DFT results

| crystal | symmetry | method | result |
|---|---|---|---|
| tetragonal Zn2AsAt | I-42d | r2SCAN+rVV10 | volume per atom 28 Å³ per atom |
| orthorhombic ordered Ba1.5Ca0.5Ge | Ibam | r²SCAN | volume per atom 38 Å³ per atom |
| orthorhombic Pd5RuY6 | Cmmm | r²SCAN | hyperbolic spectral bandwidth Δ(ħω) 0.00 eV; mean imaginary dielectric constant ε₂ due to interband transitions at wavelengths of 800 to 2500 nm 21 |
| TiNiGa | P63/mmc | r²SCAN | unscreened Drude ħω_p 3.40 eV; lowest of the three principal unscreened plasma energies 3.21 eV; lowest plasmon energy 16.99 eV; solar absorptance of an opaque sample 44 %; visible light transmittance of a 10 nm film 25 %; hyperbolic spectral bandwidth Δ(ħω) 0.00 eV |
| orthorhombic InAgLa2Te5 | Cmc21 | r2SCAN+rVV10 | number of electrons in occupied 4d states per Ag atom 9.9; centroid of the occupied Ag 4d PDOS (E_VBM = 0) -3.91 eV; number of electrons in occupied 5d states per La atom 1.9; number of electrons in occupied 4f states per La atom 0.2; centroid of the occupied La 4f PDOS (E_VBM = 0) -1.47 eV; number of electrons in occupied 5s states per In atom 1.1 |
| monoclinic Cr2In3NaCl9 | C2/m | HSE06 | max. abs. magnetic moment per Cr atom (within atomic spheres) 3.11 Bohr magnetons |
| K3AgPb2O6 | C2/m | r²SCAN | Ag-site Vzz 7.13 ×10²¹ V/m²; EFG asymmetry (Ag) 0.43; Pb-site Vzz 7.30 ×10²¹ V/m²; EFG asymmetry (Pb) 0.49 |
| orthorhombic AgPt | Pmmn | r²SCAN | mean imaginary dielectric constant ε₂ due to interband transitions at wavelengths of 800 to 2500 nm 24 |